Simulation summary

We ran PBEsol on Nb5TaK2O16 (P1) (remark: doubtful: the cell isn't fully relaxed) and found that its static dielectric constant is 22.4. When Al2Sc2InYN6 (Cm) (+4.5% shear, axes [001] and [010]) is calculated with r2SCAN, the static dielectric constant is 43.9. When SnBa3S4 (Pmm2) (2 GPa) is calculated with PBEsol (remark: doubtful), the static dielectric constant is 18.9. When CdMg2Se3 (Cmc21) is calculated with PBEsol, the static dielectric constant is 8.2. We ran PBEsol on Sr7BaSi16 (Pm) (remark: doubtful) and found that its static dielectric constant is 22.6. When SnZnLi2Se2Te2 (C2) is calculated with PBEsol (remark: doubtful), the static dielectric constant is 10.6. We ran PBEsol on CdMg5S5Se (P3m1) and found that its static dielectric constant is 7.2. We ran PBEsol on Zn2MgRb2Se4 (C2/m) and found that its static dielectric constant is 14.5.